First-principles data

Q: What does PBEsol give for Cu1 Mo6 Pt1 (Pm-3, No. 200)?
A: The formation energy is -0.01 eV/atom.

Task: estimate the r2SCAN result for Ru2 Si2 Yb1 (I4/mmm, No. 139) (remark: without LO-TO splitting).
Answer: highest zone-center phonon frequency 398 cm-1

Task: estimate the PET-OMat-S (machine-learned potential) result for B2 Ba1 Ge1 O6 (R-3, No. 148).
Answer: shear modulus (Hill average) 46.36 GPa, Young's modulus (Hill average) 122.0 GPa, elastic constant C11 252.3 GPa, elastic constant C12 76.11 GPa, elastic constant C13 68.86 GPa and elastic constant C33 122.7 GPa

Q: What does PET-OMat-S (machine-learned potential) give for HfMnRuRh (F-43m)?
A: The formation energy is -0.47 eV/atom.